heavily doped SiGe (F-43m) with 1.56% substitution of Ge by Se ([Se] = 3.7×10²⁰ cm⁻³) (atomically ordered alloy, neutral dopants on a regular lattice, r2SCAN cell of the dopant-free crystal, SOC off) was studied in TASK on r2SCAN geometries (remark: not checked against measurements; its carriers are neither clearly free nor bound; the conduction band edge is ill-defined), where its shift of the lowest split CBM level upon doping equals -0.263 eV, its CB-edge spectral weight in the lowest split level equals 39 %, its change in energy on doping of the second-lowest level arising from the conduction band edge splitting equals 0.022 eV, its spectral weight of the second-lowest level of the split conduction band edge equals 28 %, its change in energy on doping of the third-lowest component of the split conduction band edge equals 0.183 eV and its share of spectral weight in the third-lowest sublevel of the split CBM equals 31 %.